## monoclinic hafnium oxide (P2$_{1}$/c), indium atom occupying a hafnium lattice site complexed with a carbon atom occupying an oxygen lattice site, charge 0, at a 3-fold site of O, C1 symmetry, local vibrational mode: the only one, mainly a stretch of O-C
DFT (r2SCAN) results
remark: its lab check passed, but had no case like this
¹²C→¹³C isotope shift of the harmonic frequency for the defect's C atom: -20.2 cm^-1
change in harmonic vibrational frequency on ¹⁸O labelling of one ¹⁶O lying 1.46 Å from the C of the defect: -18.1 cm^-1